With r2SCAN, we obtain for Pb5HgS6 (#187) a formation energy of -0.47 eV/atom.

With MS2, we obtain for a 2D sheet of CdPbO2 (remark: doubtful) an ionization energy of 3.99 eV.

With PBE, we obtain for half-Heusler TiNiSi a hole mass (harmonic mean over directions) of 1.103 m_e.

With PBE, we obtain for CrTiCN (#47) ((001) plane strained biaxially by +2.4%, remaining dimensions unchanged) a mean distance to the nearest neighbour of 2.088 Å, a shortest distance from C to its first shell of neighbours of 2.088 Å and a longest distance from C to its first shell of neighbours of 2.175 Å.

With PBE+U, we obtain for GdMn4In4Al4 (#139) a volume of 17.8 Å³/atom.

With PBE, we obtain for naquite (iron monosilicide) (uniaxial ε_[001] = -3%, ε⊥ = 0) an energy relative to the unstrained cell of 13.33 meV/atom and a uniaxial stress, positive in tension of -13.36 GPa.

With PBEsol, we obtain for Hg3SeTe2 (#44) a lowest optical phonon at the zone centre (negative if imaginary) of 19.98 cm⁻¹.

Calculations on NiCu (#221) with revPBE yield a mean Fermi velocity of 2.172 10⁵ m/s and a largest spin moment on one atom of 0.195 μB.

With r2SCAN, we obtain for VNb2CN2 (#156) a volume of 10.2 Å³/atom.

With PBE, we obtain for MgZnSiO4 (#12) a mean electron effective mass of 0.36 m_e.

Calculations on anhydrous beryllium sulfate (BeSO4) (#82) (uniaxially strained by -3% along [110]) with PBEsol yield a static dielectric constant of 4.4.

With HSE06@PBE, we obtain for SnGeSi2O8 (#1) a calculated band gap of 5.04 eV.

With PBE+D3(BJ), we obtain for SnSi4C7 (P-6) a formation energy of 0.46 eV/atom.

Calculations on hydrogen fluoride (HF) (#36) with HSE06@PBE yield a calculated band gap of 10.27 eV.

With B3LYP, we obtain for GaAlN2O8 (C2) a calculated band gap of 6.48 eV.

With PBE, we obtain for PbSnSe2 (R-3m) (+2.4% uniaxial strain along [11-20]) an energy relative to the unstrained cell of 2.733 meV/atom and a uniaxial stress, positive in tension of 1.320 GPa.

With PBE+D3(BJ), we obtain for zinc-blende GaAs (F-43m) (at 3 GPa) a calculated band gap of 0.63 eV. Measurements on GaAs (F-43m) at ambient pressure find a band gap of 1.42 eV (300 K, bulk).

With PBE, we obtain for delafossite copper tantalum nitride (uniaxially strained by -2% along [1-100]) a hole mass (harmonic mean over directions) of 0.328 m_e, an energy relative to the unstrained cell of 5.202 meV/atom and a uniaxial stress, positive in tension of -6.476 GPa.

With PET-OMat-S (machine-learned potential), we obtain for ordered Ta0.5Nb0.5Te4 (#89) a bulk modulus of 27 GPa.

Calculations on AlVO4 (Cmmm) with PW91 (remark: doubtful: the gap is so narrow that the bands may be inverted) yield a hole mass (harmonic mean over directions) of 1.767 m_e.

Calculations on ordered Hf0.25Zr0.75C (#221) with PBEsol yield a Poisson's ratio (Hill average) of 0.207, a longitudinal speed of sound in a polycrystal of 7.601 km/s, a transverse speed of sound in a polycrystal of 4.621 km/s and an elastic Debye temperature of 653.1 K.

With SevenNet-0 (machine-learned potential), we obtain for D022 niobium trialuminide a volume of 16.1 Å³/atom.

With AM05, we obtain for CdHgSTe (#156) (uniaxially strained by +1.2% along [0001]) an energy relative to the unstrained cell of 0.718 meV/atom and a uniaxial stress, positive in tension of 0.773 GPa.

With PBEsol, we obtain for B4 magnesium monoxide ((11-20) plane strained biaxially by +3%, remaining dimensions unchanged) an energy relative to the unstrained cell of 15.55 meV/atom and a mean in-plane stress, positive in tension of 6.919 GPa.